DFT results

Calculations on a tin substitutional on aluminum in wurtzite aluminium nitride [No. 186] (M_tot = 1 μ_B at q = 0, M_tot = 0 μ_B at q = -1) with r²SCAN (remark: one charge is never the lowest (negative U); such values missed their lab check) yield a ΔE_rel at q = 0, initial geometry q = -1 of 1.22 eV, an electron–phonon coupling strength (Huang–Rhys factor) in charge state 0, from the geometry of charge state -1 of 32, a ħω_eff, charge state q = 0, along the 0/-1 configuration coordinate of 34 meV, a ΔE_rel at q = -1, initial geometry q = 0 of 1.26 eV, an electron–phonon coupling strength (Huang–Rhys factor) in charge state -1, from the geometry of charge state 0 of 24 and a ħω_eff, charge state q = -1, along the 0/-1 configuration coordinate of 47 meV.